DFT results

Within r2SCAN+rVV10, an isolated Ag adatom at a close-packed step edge of Pt(100) (remark: the program warned about an electronic state) is found to have a distance to the nearest Pt atom at the step's foot of 2.76 Å, a Bader charge at the step's foot of 0.32 e and a magnitude of the Hirshfeld spin moment at the step's foot of 0.00 Bohr magnetons.

An O atom (bonded to 2 In and 1 Ga; to 3 In and 1 Ga without the defect; 2.11 Å from the defect) at interstitial H (charge +1; as a hydroxyl; nearest metals Ga at 2.5 Å, In at 2.5 Å, In at 2.6 Å, In at 2.6 Å and In at 3.1 Å) in amorphous In-Ga mixed oxide with a molar In-to-Ga ratio of 3:1 was studied in HSE06 on r2SCAN geometries (remark: such values missed their lab check; a learned potential made the glass), where its C_Q(¹⁷O) equals 3.82 MHz.

Within rev-vdW-DF2, an ordered monolayer of the carboxylic acid C13H23F3O2 (R-COOH → RCOO* + ½ H2, R = 12,12,12-trifluorododecyl) on bare TiN(100) (3.2 molecules per nm², 2 per cell) (remark: this kind of calculation missed its lab check) is found to have a film thickness from the topmost atom of the uncoated substrate to the topmost atom of the monolayer, ignoring hydrogen of 12.6 Å.

Within r2SCAN, a Zr–Mg defect pair (Zr(Hf)–Mg(Hf)) in monoclinic hafnium oxide (in the q = 0 charge state) (remark: such values missed their lab check, which had only other elements) is found to have an initial-state shift in Hf 4f core-electron binding energy (ΔCEBE) from its perfect-crystal value, for a single atom 3.2 Å from the defect center of -0.19 eV and an initial-state shift in Hf 4f core-electron binding energy (ΔCEBE) from its perfect-crystal value, for a single atom 4.3 Å from the defect center of -0.15 eV.

Within HSE06, O on As's site next to S on As's site in zinc-blende GaAs (F-43m) (charge +1, spin 1/2, about Cs symmetry, nucleus: As with 4 Ga at 2.45 to 2.47 Å, 10.12 Å from the atom with the most spin) (remark: this charge is never the stable one; the isotropic part lacks core polarization; in a test radical the isotropic part was over 25% off the all-electron value) is found to have an isotropic part of the ⁷⁵As hyperfine interaction of 6.02 MHz and an axial component T of the As-75 hyperfine tensor (A∥ = a_iso + 2T) of 1.46 MHz.

An H atom (neighbours Ga at 1.69 Å (which has 3 O), Zn at 1.76 Å (3 O); nearest O at 2.62 and 2.73 Å) at an O vacancy holding one H (charge 0; as H on metal; the missing O was bonded to 1 In, 1 Ga and 2 Zn; nearest metals Ga at 1.9 Å, Zn at 2.0 Å, Zn at 2.3 Å, In at 2.8 Å and Ga at 3.6 Å) in amorphous In-Ga-Zn-O (In:Ga:Zn = 1:3:6) was studied in HSE06 on r2SCAN geometries (remark: not checked against measurements; a learned potential made the glass; it may ionize in a larger cell; this form is never the stable one in HSE06), where its ¹H isotropic hyperfine coupling constant equals 9.9 MHz, its ¹H hyperfine interaction along the principal axis of weakest coupling equals 7.2 MHz, its principal ¹H hyperfine coupling constant of intermediate magnitude equals 7.4 MHz and its principal value of A(¹H) with the largest magnitude equals 15.0 MHz.

Within r2SCAN+rVV10, the etch step (*N)SiF3 + CHF3(g) → *N(CHF2) + SiF4(g) (CHF3 breaking the last Si-N back bond; once the site has reacted with 2 HF) on amorphous Si₃N₄ surface with 4.3 F/nm² and 4.3 NH/nm² (Si center with bond distances of 1.57, 1.58 and 1.58 Å to F and 1.67 Å to N before reaction, 1.67 Å bond cleaved, 1.16 nm² simulation cell) (remark: this method missed its lab check on barriers; its edge-sharing tetrahedra may be unusually reactive; one patch of a glass that a learned potential made; one site of one small amorphous model; the surface is metastable, as it has a lower form) is found to have an intrinsic activation barrier (referenced to the adsorbed reactants) of 2.77 eV, a transition-state energy relative to the separated reactants of 2.34 eV, a backward activation energy Ea,b (adsorbed products as reference) of 3.32 eV and an effective barrier (largest energy rise from an earlier to a later state along the pathway, including desorption) of 2.77 eV.

An O atom (neighbours Zn at 1.93 Å (which has 3 O), Zn at 2.01 Å (4 O), In at 2.18 Å (6 O), In at 2.20 Å (5 O); 2.59 Å from the defect) at an O vacancy (charge +2; the missing O was bonded to 3 In and 1 Zn; nearest metals In at 2.2 Å, Zn at 2.2 Å, In at 2.5 Å, In at 2.5 Å and Zn at 3.2 Å) in amorphous In-Zn oxide (In:Zn = 1:2) was studied in HSE06 ΔSCF on r2SCAN geometries (remark: not checked against measurements; a learned potential made the glass; includes a lasting rearrangement of the glass; without the cell's charged background, about 0.2 eV higher per unit of positive charge), where its ΔBE(O 1s) relative to the O mean in the defect-free film equals 0.34 eV.